Calculated properties

With r2SCAN, we obtain for a Br atom occupying a Te lattice site (7-fold site) in orthorhombic PtNaKTe₂ (Cmc2₁) (1 of 12 replaced) a calculated largest energy gap near the Fermi level of 0.586 eV and a calculated gap between the highest occupied and lowest unoccupied levels of 0.035 eV.
With r2SCAN, we obtain for monoclinic Y₆As₃TeS₂ (C2/m) a lattice parameter a of 17.83 angstrom, a lattice parameter b of 4.092 angstrom and a length of lattice vector c of 8.220 angstrom.
Calculations on the (110) tetragonal Hf₃Mg₅ surface (P4/mmm) (film thickness 4.4 Å) with PBEsol yield an electron work function of 3.57 eV.
Calculations on the (112̄0) trigonal MnLaSbO₆ surface (P312) (film thickness 10.2 Å) with HISS yield an electron affinity of 4.37 eV.
With PBEsol, we obtain for tetragonal Ir₅Mg₂B₂Ge (P4/mbm) a near-Fermi-level density of states (DOS, window half-width ≈ 0.4 eV) of 0.165 states/eV per atom.
With HSE12s, we obtain for the (100) tetragonal MgK₂H₄ surface (I4/mmm) (film thickness 10.0 Å) an electron affinity of 0.88 eV.
Calculations on the (101̄0) hexagonal Zn₃Au₂PdZr₃ surface (P6̄2m) (film thickness 12.9 Å) with HSE06 yield a near-Fermi-level density of states (DOS, window half-width ≈ 0.2 eV) of 0.619 states/eV per atom.
Calculations on a (112̄0)-oriented film of Ga₄BP₄Sb (around 8 Å in thickness, indices relative to the ordered structure's axes) with HISS (remark: doubtful: this k-mesh is coarse for a metal) yield an E_vac − E_VBM of 5.29 eV.
Calculations on Ge substituting for Hg in Cu2HgSiS4 (Pmn21) (1 in 4) with HSE06 yield a substitutional energy of 0.72 eV.
Calculations on a W atom occupying a Te lattice site in trigonal InSiTe₃ (P3̄1m) (1 of 18 replaced) with PBEsol+SOC (remark: doubtful: the moment doesn't fit the electron count, so bands are partly filled on this k-mesh) yield a total spin magnetic moment of the cell of 0.712 μB, a maximum atom-resolved spin moment of 0.497 μB and a largest orbital moment magnitude on any atom of 0.007 μB.
With PBEsol+U, we obtain for the (101) surface of tetragonal scheelite BiVO4 (I41/a) (4.7 Å film) a calculated direct band gap of 3.248 eV.
With r2SCAN, we obtain for the (010) monoclinic Zn₂HgCd₂S₅ surface (Cm) (film thickness 4.0 Å) an E_surf of 0.35 J m⁻².
Calculations on a neutral vacant Sn site in trigonal Sn₂CoY₆ (P31m) (27-atom supercell) with r2SCAN yield a mean outward NN displacement Δr around the defect of 0.042 angstrom and a maximum host-atom displacement of 0.340 angstrom.
With r2SCAN, we obtain for an In atom occupying a Pd lattice site (site 1 of 5) in tetragonal Pd₁₄MnNb (P4/mmm) (1 of 28 replaced) (remark: doubtful: it includes the strain energy of another functional's geometry) a substitutional energy of -1.79 eV.
With PBEsol, we obtain for a W atom occupying a Mo lattice site in monoclinic MoTa₂ (C2/m) (1 of 12 replaced) a substitutional energy of 0.17 eV.
Calculations on CaCdC4N4S4 (C2) with PBEsol (remark: doubtful) yield a directionally averaged hole effective mass (harmonic mean) of 4.116 m0.
Calculations on a P atom occupying a Se lattice site (site 1 of 3) in orthorhombic Hg₃CdSe₄ (Pmn2₁) (1 of 16 replaced) with PBEsol yield a calculated gap between the highest occupied and lowest unoccupied levels of 0.000 eV.
Calculations on the (001) monoclinic SnCu₂In₂ surface (C2/c) (film thickness 8.6 Å) with HSE06 yield a calculated VBM–CBM gap of 0.00 eV.
Calculations on the (110) monoclinic NiIr₂Ge₄ surface (C2/m) (film thickness 10.1 Å) with PBEsol yield an electron work function of 4.76 eV.
Calculations on AgAuCu2In8 (I4/mmm) with HSE06 yield a volume of 22.6 Å3/atom.
Calculations on Zn substituting for Pd (site 2 of 3) in Hf3Pd5 (P4/mmm) (1 in 20) with r2SCAN yield a substitutional energy of 0.73 eV.
With PBEsol+DMFT, we obtain for NaBa3Ru2O9 (P-3m1) a long-time d-shell moment in the paramagnet (maximum over sites) of 1.432 μB and a largest instantaneous d-shell moment m_inst of 2.124 μB.
Calculations on the (110) tetragonal MoCaO₄ surface (I4₁/amd) (film thickness 10.4 Å) with HSE06 yield an E_vac − E_VBM of 8.73 eV.
Calculations on a neutral Sb-on-In antisite (site 3 of 5) in monoclinic In₅P₂Sb₃ (Cm) (40-atom supercell) with r2SCAN (remark: doubtful) yield a total spin magnetic moment of the cell of 0.222 μB and a maximum atom-resolved spin moment of 0.059 μB.
Calculations on Li substituting for Nb (7-fold site) in Nb5Se4 (I4/m) (1 in 15) with PET-OMat-S (machine-learned potential) yield a substitutional energy of -0.82 eV.
Calculations on a Cd atom occupying a Sb lattice site in orthorhombic Sb₂Te₃ (Fdd2) (1 of 12 replaced) with PBEsol (remark: doubtful) yield a substitutional energy of -0.17 eV.
With PET-MAD-S 1.6 (machine-learned potential), we obtain for monoclinic Cd₅STeSe₃ (Cm) a Voigt–Reuss–Hill shear modulus of 28.39 GPa, a Young's modulus (Voigt–Reuss–Hill average) of 73.18 GPa, a highest zone-center phonon frequency of the computed cell of 215.7 1/cm, a VRH Poisson's ratio of 0.289, a polycrystalline longitudinal sound velocity of 3.758 km/s and a polycrystalline shear wave velocity of 2.047 km/s.
Calculations on the (0001) hexagonal SnPtMg₂ surface (P6₃/mmc) (film thickness 12.6 Å) with HSE06 yield a calculated VBM–CBM gap of 0.00 eV.
Calculations on orthorhombic PtNiRh₆ (Cmmm) with PBEsol (remark: doubtful: it relaxed to a cell whose proportions differ from the given one's by over 8%) yield an E_form of 0.01 eV per atom.
With HSE06, we obtain for the (010) facet of imiterite (HgAg₂S₂) (film thickness 3.9 Å) a calculated direct band gap of 2.488 eV.
Calculations on an Ag atom occupying an Al lattice site (4-fold site) in mullite-type Al₄Bi₂O₉ (1 of 8 replaced) with HSE06 yield a calculated largest energy gap near the Fermi level of 2.458 eV and a calculated gap between the highest occupied and lowest unoccupied levels of 1.330 eV.
Calculations on PdNb2Se3S3 (Cm) with r²SCAN+D3(BJ) yield an E_form of -0.93 eV per atom.